1. hexagonal KAs4O6Br [P6/mmm, #191]: r2SCAN+rVV10 number of electrons in occupied 2p states per O atom 4.8, centre of gravity of the occupied O 2p states with respect to the top of the valence band -3.90 eV, number of electrons in occupied 4p states per Br atom 5.6, centre of gravity of the occupied Br 4p states with respect to the top of the valence band -1.27 eV
2. monoclinic Al3Au5 [Cm, #8]: DFT-r2SCAN number of electrons in occupied 5d states per Au atom 9.6, centroid of the occupied Au 5d PDOS (EF = 0) -5.40 eV, number of electrons in occupied 3p states per Al atom 2.3, centroid of the occupied Al 3p PDOS (EF = 0) -4.38 eV